Computed values

r²SCAN+rVV10 predicts that SF4/Ru(0001), clean surface (undissociated, 0.99 molecules/nm²) (remark: at best metastable, as a reacted form is lower in r2SCAN+rVV10) has a d_min(S_ads-Ru_surf) of 2.36 Å, a d_min(F_ads-Ru_surf) of 2.18 Å and a largest Δr(S–F) upon adsorption of 0.182 Å.